* As2 Ca1 Mg2 (No. 164), Ca_Mg⁰, vs. pure elements, 30 atoms/cell: DFT-r2SCAN formation energy -0.2 eV
* Hf1 N1 Ti1 (No. 65), V_N⁰ (next to 4 Hf and 2 Ti), 24 atoms/cell: DFT-PBE N(E) within ~0.4 eV of EF 0.569 states/eV per atom
* MgZnO2 (Pmm2): BLYP calculated largest spacing between adjacent energy levels near the Fermi level 2.327 eV, calculated energy gap between occupied and unoccupied states 2.327 eV [experiment: Mg0.5Zn0.5O (alloy): band gap 4.5 eV (film, metastable solid solution)]
* Na1 S2 Sn1 (No. 166): DFT-PBEsol volume per atom 22 Å³/atom